Simulation summary

Task: estimate the r2SCAN result for the (001) surface of Ti6C2O (P42/mnm) (4.6 Å film).
Answer: electronic density of states near the Fermi level (within about 0.2 eV) 0.962 states/eV per atom

Q: What does r2SCAN give for a neutral As monovacancy (V_As) (site 8 of 8) in ordered In0.625Al0.375As (Pm) (32-atom cell) (remark: doubtful: the moment doesn't fit the electron count, so bands are partly filled on this k-mesh)?
A: The total spin magnetic moment of the cell is 0.889 μ_B and the max. atomic spin moment ms is 0.097 μ_B.

Q: What does r2SCAN+D4 give for a (11-20) slab of TlBaAs (P3m1) (11.5 Å film)?
A: The specific surface energy is 0.53 J/m^2.

Q: What does r2SCAN give for a neutral Si monovacancy (V_Si) (site 2 of 15) in ordered Sn0.0625Si0.9375 (P3m1) (64-atom cell)?
A: The electronic density of states near the Fermi level (within about 0.4 eV) is 0.087 states/eV per atom.

Q: What does HSEsol give for a (110) slab of PdMoTa2 (P4/mmm) (9.1 Å film)?
A: The E_vac − EF is 4.62 eV.

Q: What does PBEsol give for neutral interstitial H (H_i) in AlTi2 (I4/mmm) (27-atom cell)?
A: The electronic density of states near the Fermi level (within about 0.4 eV) is 0.890 states/eV per atom.

Task: estimate the PBEsol result for Cu substituting for Pt (Cu_Pt) in Ga2PtMg6 (P-62m) (25% Cu).
Answer: electronic density of states near the Fermi level (within about 0.4 eV) 0.346 states/eV per atom

Q: What does HSE06 give for a (100) film of Fe2Pt2Ni5 (about 12 Å thick (on the ordered crystal's own axes), with Mn for the outermost Ni)?
A: The E_vac − EF is 4.47 eV.

Task: estimate the HSE03+SOC result for the (100) surface of Pt4CuSn (C2/m) (4.4 Å film) (remark: doubtful).
Answer: electronic density of states near the Fermi level (within about 0.2 eV) 0.755 states/eV per atom

Task: estimate the LDA result for Ba2SiTe4 (Ama2) (remark: doubtful: it includes the strain energy of another functional's geometry).
Answer: formation enthalpy -1.02 eV atom⁻¹

Q: What does HSE06 give for a (110) slab of Mo8W2Nb (C2/m) (8.3 Å film)?
A: The E_vac − EF is 4.11 eV.

Q: What does r2SCAN+SOC give for SrCa3MgIn3 (R3m)?
A: The electronic density of states near the Fermi level (within about 0.4 eV) is 0.498 states/eV per atom.

Task: estimate the r2SCAN+rVV10 result for a (101) slab of ThCr2Si2-type Ru2BaAs2 (3.9 Å film) (remark: doubtful: it includes the strain energy of another functional's geometry).
Answer: specific surface energy 1.47 J/m^2

Task: estimate the rVV10 result for a 2D slab of V2TiHfSe8 (C2/m) (1 layer).
Answer: E_vac − EF 5.51 eV

Task: estimate the HSE06 result for a (11-20) slab of HfTeH2 (R3m) (10.6 Å film).
Answer: calculated band gap Eg 1.59 eV

Q: What does PBEsol give for a neutral C vacancy in zinc-blende SnC (F-43m) (32-atom cell, C-rich)?
A: The energy of formation is 0.97 eV.

Task: estimate the r2SCAN result for a (110) slab of AlFe2Mo (Fm-3m) (6.1 Å film) (remark: not the ground state; doubtful).
Answer: magnetic moment per atom 0.76 μ_B/atom

Task: estimate the r2SCAN result for MnTiGe (Ima2) (remark: doubtful).
Answer: electronic density of states near the Fermi level (within about 0.4 eV) 0.416 states/eV per atom, spin polarization P close to the Fermi level 7.67 % and max. atomic spin moment ms 3.481 μ_B

Q: What does HSE06 give for a neutral native K interstitial (K_i) in Na2K2SSe (P4mm) (24-atom cell, from the pure elements) (remark: doubtful: it includes the strain energy of another functional's geometry)?
A: The energy of formation is 2.45 eV.

Q: What does PBEsol give for Pb substituting for Ga (Pb_Ga) (9-fold site) in Ga4Pt6Sr (P-6m2) (1 in 12)?
A: The energy of substitution is 2.49 eV.

Task: estimate the PBEsol result for a (0001) slab of Pd2Pt7 (P-31m) (6.8 Å film).
Answer: E_vac − EF 5.89 eV

Q: What does optB88-vdW give for a (110) slab of ordered Cd0.5Hg0.5S (I-42d) (8.3 Å film)?
A: The ionization energy is 5.85 eV.

Task: estimate the LDA result for O substituting for N (O_N) (site 3 of 3) in Ga3SiCN3 (Pm) (1 in 12).
Answer: calculated largest energy gap near the Fermi level 2.234 eV and calculated energy gap between occupied and unoccupied states 0.000 eV

Q: What does HSE06 give for a neutral native Hf interstitial (Hf_i) in Ga6PtHf (R-3m) (32-atom cell)?
A: The electronic density of states near the Fermi level (within about 0.4 eV) is 0.274 states/eV per atom.